Computed values

With PBEsol on HSE06 geometries, we obtain for the O self-interstitial in monoclinic ZrO2 (charge +1, spin 1/2, about C1 symmetry, nucleus: Zr with 8 O at 2.10 to 2.30 Å, 2.19 Å from the atom with the most spin) (remark: this charge is never the stable one; the isotropic part lacks core polarization) a ⁹¹Zr dipolar hyperfine term T (A∥ = a_iso + 2T) of -0.20 MHz.